When C at the asymmetric 35.4° grain boundary (1 -4 1)/(-11 -4 5) (Σ27) in fcc Cu (lowest arrangement found, 2.46 solute atoms per nm²) is calculated with DFT (r2SCAN) (remark: not checked against measurements; the solute changed the boundary's structure), the segregation energy from its most stable site in bulk Cu (negative if bound) (mean per solute atom) is -1.28 eV.